Computed values

* Pd4AuSnAs2 [Immm]: DFT (LDA) (remark: doubtful: it includes the strain energy of another functional's geometry) enthalpy of mixing ΔH_mix from the Immm end members Au5SnAs2 and Pd5SnAs2 1.060 meV per atom